DFT results

[r2SCAN] Y3Tl (space group Pm-3m), (111) face (remark: on (111), next to Y): barrier to splitting adsorbed NH3 in r2SCAN = 0.64 eV, transition-state energy for splitting NH3 in r2SCAN = -0.31 eV, energy of NH3's fragments side by side in r2SCAN = -3.12 eV
[the study of doping limits (r2SCAN, against HSE06's band edges)] AgSn12Si16P3 (space group P1): n-type doping limit below the conduction-band bottom = 0.80 eV, p-type doping limit above the valence-band top = 0.28 eV